CoSi2 (cobalt disilicide) (Fm-3m), freestanding 1.77 nm thick membrane with (100) surface orientation, made, thickness 13 atomic layers, two Si-terminated surfaces, T = 300 K, I ∥ [011]
functional: RPBE on rescaled r2SCAN geometries
remark: not checked against measurements
ballistic conductance per width G/W at -0.2 eV relative to the Fermi level: 19.0 G₀/nm
ballistic conductance per width G/W at -0.1 eV relative to the Fermi level: 19.1 G₀/nm
ballistic conductance per width G/W at +0.1 eV relative to the Fermi level: 17.6 G₀/nm
ballistic conductance per width G/W at +0.2 eV relative to the Fermi level: 16.2 G₀/nm